r2SCAN molecular dynamics run on initially clean W(110) surface with O at a coverage of 4.7 × 10¹⁴ cm⁻², recoil ejection of W from the surface, θ = 0° kick along the outward normal to W, 12.58 eV, anchored by 10 W-W and 2 W-O bonds, 1.15 Å below the highest atom, 0.85 nm² cell, 0 K, single trajectory finished: magnetic moment within the W's atomic spheres (at 152.23 fs) = 4.22 μB, magnetic moment within the W's atomic spheres (at 206.23 fs) = 4.45 μB, magnetic moment within the W's atomic spheres (at 272.23 fs) = 4.51 μB